crystal & symmetry & method & density of states within about 0.2 eV of the Fermi level [states/eV per atom] \\
\hline
Ga$_3$SbNAs$_3$ & Pmm2, orthorhombic & DFT-HSE06 & 0.263 \\
Nb$_3$Mo$_4$ & R3m, rhombohedral & MS2 & 0.550 \\